First-principles data

r2SCAN predicts that tetragonal FeIn3 [P42/mnm] has a calculated density of 7.966 g/cm3, an average nearest-neighbor distance of 2.607 angstrom, a cell length a of 6.825 angstrom, a unit cell dimension c of 7.165 angstrom and a mean separation ⟨d⟩ between iron and its 9 closest neighbors of 2.695 angstrom.

r2SCAN predicts that rhombohedral Mg2NiO6Pd [R3] has a calculated density of 5.204 g/cm3, an average nearest-neighbor distance of 1.916 angstrom, a cell length a of 5.018 angstrom, a unit cell dimension c of 13.59 angstrom, a mean separation ⟨d⟩ between nickel and its 6 closest neighbors of 1.885 angstrom and a mean separation ⟨d⟩ between palladium and its 6 closest neighbors of 1.998 angstrom.

HSE06 predicts that cubic As2Ba4Se [Fd-3m] has a calculated density of 4.047 g/cm3, an average nearest-neighbor distance of 3.247 angstrom, a cell length a of 13.67 angstrom and a mean separation ⟨d⟩ between selenium and its 4 closest neighbors of 3.240 angstrom.

r2SCAN gives tetragonal In3Zr2 [P4/m] a calculated density of 7.896 g/cm3, an average nearest-neighbor distance of 2.993 angstrom, a cell length a of 7.031 angstrom, a unit cell dimension c of 4.483 angstrom and a mean separation ⟨d⟩ between zirconium and its 12 closest neighbors of 3.159 angstrom.